DFT results

ωB97M-V/SMD//B3LYP-D4 gives the first Si-O hydrolysis transition state (SiO2 cluster model Si(OSiH3)F2-OSiH3, aqueous) (1 further explicit water, in pure water, associative path; at this point: Si-O forms) a Si(central)–O(leaving) Wiberg index of 0.74, a partial charge on the central Si from IAO population analysis of 2.02 e, an IAO charge q(O) of the leaving atom of -1.02 e and a Si-O Wiberg bond order (forming bond) of 0.21. HSE06 gives a C–Ge defect pair (C_O–Ge_Zr) in monoclinic zirconium oxide (charge +1, spin 1/2, on the O site with 4 Zr at a mean 2.21 Å, about C1 symmetry, nucleus: Zr with 7 O at 2.01 to 2.43 Å, 3.39 Å from the atom with the most spin) (remark: this charge is never the stable one; the isotropic part lacks core polarization) a b(⁹¹Zr) (axial hf coupling, A∥ = a + 2b) of -1.71 MHz.